Computed values

Ba4Sc2TaNbO12 (I4/mmm, #139) was studied in DFT-LDA, where its energy of mixing from Ba2ScTaO6 and Ba2ScNbO6 in the P4/mmm structure equals 0.023 meV/atom.